When zirconium-site zinc in monoclinic ZrO2 (charge -1, spin 1/2, about C1 symmetry, nucleus: Zr with 7 O at 2.08 to 2.20 Å, 2.08 Å from the atom with the most spin) is calculated with PBEsol on HSE06 geometries (remark: this charge is never the stable one), the quadrupole interaction constant eQV_zz/h for zirconium-91 is -35.1 MHz and the ∫(ρ↑ − ρ↓) dV over the atom's Voronoi cell is -0.015 electrons.

When the tungsten-yttrium pair (W_Hf–Y_Hf) in HfZrO4 in Pc (polar orthorhombic phase, Hf and Zr in alternate (001) planes, charge 0, spin 1/2, about C1 symmetry, nucleus: Zr with 7 O at 2.02 to 2.27 Å, 3.41 Å from the atom with the most spin) is calculated with PBEsol on HSE06 geometries (remark: not checked against measurements; the sign means little, as η is near 1), the quadrupole interaction constant eQV_zz/h for zirconium-91 is 23.4 MHz.

We ran PBEsol on HSE06 geometries on the tantalum-zirconium pair (Ta_Hf–Zr_Hf) in monoclinic HfO2 (charge -1, spin 1, about C1 symmetry, nucleus: Zr with 7 O at 2.06 to 2.29 Å, part of the defect, 3.33 Å from the atom with the most spin) (remark: not checked against measurements) and found that its quadrupole interaction constant eQV_zz/h for zirconium-91 is -15.2 MHz.